First-principles data

## Rh₃La₂Ge in #166
DFT-r2SCAN results
remark: metallic, and in good metals electrons carry most of the heat
electronic thermal conductivity by Wiedemann Franz at 300 K: 25 W/(m K)
bulk over shear modulus: 3.59
longitudinal sound speed: 4.28 km/s
transverse sound speed: 1.93 km/s
mean sound speed: 2.18 km/s
Debye temperature: 243 K
minimum lattice thermal conductivity: 0.64 W/(m K)

## Pb2SnF8 in C2/m
r2SCAN + spin-orbit coupling results
valence spin splitting: 0.00 meV
valence spin splitting coefficient α: 0.00 eV Å
conduction spin splitting: 0.00 meV
conduction spin splitting coefficient α: 0.00 eV Å

## CrSr₂SbO₆ in #14
r2SCAN+U results
field gradient Vzz (Sr): -3.41 ×10²¹ V/m²
field gradient's asymmetry (Sr): 0.04
quadrupole coupling size (Sr): 25.2 MHz
highest NQR line (Sr): 4.20 MHz
field gradient Vzz (Cr): 0.21 ×10²¹ V/m²
field gradient's asymmetry (Cr): 0.17

## La2NiIr2 in Immm
DFT-r2SCAN results
remark: metallic, and in good metals electrons carry most of the heat
electronic thermal conductivity by Wiedemann Franz at 300 K: 19 W/(m K)
bulk over shear modulus: 4.88
longitudinal sound speed: 3.61 km/s
transverse sound speed: 1.45 km/s
mean sound speed: 1.64 km/s
Debye temperature: 177 K
minimum lattice thermal conductivity: 0.48 W/(m K)

## Zn₄Cu₄Pt in #139
DFT-r2SCAN results
interband ε2 (0.5 eV): 111
interband ε2 (0.75 eV): 37
interband ε2 (1 eV): 15
interband ε2 (1.25 eV): 8.7
interband ε2 (1.5 eV): 6.6
interband ε2 (2 eV): 6.6

## Sn₃TeSe₂ in #71
r2SCAN+rVV10 results
field gradient Vzz (Te): -4.56 ×10²¹ V/m²
field gradient's asymmetry (Te): 0.27
field gradient Vzz (Se): 1.59 ×10²¹ V/m²
field gradient's asymmetry (Se): 0.33

## In₂Pd₄Ba₃ in #12
DFT-r2SCAN results
elastic constant (C11): 64.8 GPa
elastic constant (C12): 34.0 GPa
elastic constant (C13): 32.4 GPa
elastic constant (C22): 89.0 GPa
elastic constant (C23): 44.2 GPa
elastic constant (C33): 75.9 GPa

## N₄H₁₄S₂O₈ in #2
r2SCAN+rVV10 results
nearest neighbours (N–H): 1.02 Å
nearest neighbours (S–O): 1.48 Å

## CoYSi₂ in #11
DFT-r2SCAN results
net moment: 0.2 μB per atom

## PdCoHf₄ in #124
DFT-r2SCAN results
mean Bader charge (Hf): 0.89 e
mean Bader charge (Co): -1.99 e
mean Bader charge (Pd): -1.59 e

## GaZr₂Sb in #11
DFT-r2SCAN results
absorption of a small sphere in water (400 to 700 nm): 15 μm²/μm³
absorption of a small sphere in water (700 to 1350 nm): 5.5 μm²/μm³

## Ti2Rh2Cu2InAl in P-4m2
DFT-r2SCAN results
resistivity times mean free path along worst axis: 12.9 ×10⁻¹⁶ Ω m²

## CoCu₃Cl₂F₆ in #12
r2SCAN+U results
volume: 14 Å³ per atom

## C₉H₁₃CuIN₉S₃ in #2
r2SCAN + spin-orbit coupling results
valence spin splitting: 0.00 meV
valence spin splitting coefficient α: 0.00 eV Å
conduction spin splitting: 0.00 meV
conduction spin splitting coefficient α: 0.00 eV Å

## Al₂ZnCa in #63
DFT-r2SCAN results
permittivity at 633 nm (ε1): -2.5
permittivity at 633 nm (ε2): 30

## Mo₂SbSe₂ in #11
DFT-r2SCAN results
states at the Fermi level per eV per atom of its element (Mo 4d): 0.84
states at the Fermi level per eV per atom of its element (Sb 5s): 0.011
states at the Fermi level per eV per atom of its element (Sb 5p): 0.13
states at the Fermi level per eV per atom of its element (Se 4p): 0.094

## PbAl2O4 in Ama2
DFT-r2SCAN results
elastic constant (C44): 26.0 GPa
elastic constant (C55): 48.2 GPa
elastic constant (C66): 42.3 GPa

## Al₃IrCa₃Si₂ in #189
DFT-r2SCAN results
reflectance (450 nm): 44 %
reflectance (550 nm): 49 %
reflectance (633 nm): 47 %
reflectance (650 nm): 47 %

## CuBa₂Br₆ in #14
r2SCAN+rVV10 results
electron mass (at 14° from the normal to the ab plane): 8.6 m_e
electron mass (at 14° from a): 21 m_e
electron mass (along b): 26 m_e

## Rb10Au4S in R-3m
DFT-r2SCAN results
states at Fermi level with spin-orbit coupling: 0.63 per eV per atom

## Mg₃Ca₅Sr in #193
DFT-r2SCAN results
plasma frequency: 3.02 eV
rms Fermi velocity: 3.81 ×10⁵ m/s
resistivity times mean free path: 22.4 ×10⁻¹⁶ Ω m²
lowest plasma frequency: 2.81 eV
highest plasma frequency: 3.40 eV
resistivity times mean free path along best axis: 17.2 ×10⁻¹⁶ Ω m²

## Ni₂PrB₂C in #139
DFT-r2SCAN results
electrons per atom (filled shells, Pr 5d): 2.1
band centre from the Fermi level (filled shells, Pr 5d): -3.62 eV
electrons per atom (filled shells, Ni 3d): 8.8
band centre from the Fermi level (filled shells, Ni 3d): -2.31 eV
electrons per atom (filled shells, B 2p): 2.6
band centre from the Fermi level (filled shells, B 2p): -4.64 eV

## IrNi in #62
DFT-r2SCAN results
magnetisation: 0.25 T
spin polarisation at Fermi level: -13 %

## Hf3In4 in P4/mbm
DFT-r2SCAN results
states at Fermi level with spin-orbit coupling: 0.70 per eV per atom

## Ba2Pt4ZnIn3 in P-4m2
DFT-r2SCAN results
electrons per atom (filled shells, In 5s): 1.4
band centre from the Fermi level (filled shells, In 5s): -5.78 eV
electrons per atom (filled shells, In 5p): 2.2
band centre from the Fermi level (filled shells, In 5p): -3.04 eV

## Al₂Co₃Sc in #164
DFT-r2SCAN results
elastic constant (C11): 275 GPa
elastic constant (C12): 71.7 GPa
elastic constant (C13): 57.1 GPa
elastic constant (C33): 280 GPa
elastic constant (C44): 86.6 GPa
elastic constant (C14): 20.4 GPa

## Ti2RhPt6 in C2/m
DFT-r2SCAN results
electrons per atom (filled shells, Ti 3d): 2.8
band centre from the Fermi level (filled shells, Ti 3d): -2.77 eV
electrons per atom (filled shells, Rh 4d): 8.3
band centre from the Fermi level (filled shells, Rh 4d): -2.89 eV
electrons per atom (filled shells, Pt 5d): 8.9
band centre from the Fermi level (filled shells, Pt 5d): -3.68 eV

## Mg2Co5Ge4 in Fmmm
DFT-r2SCAN results
volume: 15 Å³ per atom

## Np₂PaCs₃S₆ in #12, 237Np Mössbauer spectrum
r2SCAN+rVV10 results
isomer shift against NpAl2 (Np): 23 mm/s

## Al₅Pt₂Sr in #71
DFT-r2SCAN results
states at the Fermi level: 0.28 per eV per atom

## InTiPSe5 in C2/m
r2SCAN+rVV10 results
electrons per atom (filled shells, In 5s): 1.9
band centre from the valence band top (filled shells, In 5s): -2.99 eV
electrons per atom (filled shells, In 5p): 1.0
electrons per atom (filled shells, Ti 3d): 2.6
band centre from the valence band top (filled shells, Ti 3d): -2.79 eV
electrons per atom (filled shells, P 3p): 2.9

## VP₂O₇ in #2
r2SCAN+U results
distance to the next valence band of its spin: 0.02 eV